{"compound": "GdNi4Si", "space_group": "Cmmm, orthorhombic", "method": "PBEsol", "atomic volume [Å3/atom]": 13.2}